crystal	space group	method	result
Cs₂Mn₂ZnAlAs₄	C222, #21	r²SCAN	shear modulus 21 GPa; Young's modulus 51 GPa
CuMg4O5	I4/m	r2SCAN+U	bulk modulus 164 GPa